DFT results

formula	system	method	remark	barrier to reach the tetragonal phase [meV per formula unit]
Tb-substituted polar orthorhombic Hf0.5Zr0.5O2 with Tb on 18.8% of cation sites and 4.69% of the O sites vacant to compensate it	fully relaxed, one Hf13Zr13Tb6O61 SQS, uniform switching through the tetragonal P4_2/nmc structure	r²SCAN+rVV10	not checked against measurements; the polar phase is strongly distorted; a more distorted form of the stress-free polar phase is lower; the tetragonal structure is distorted; the reversed state isn't stable	5.3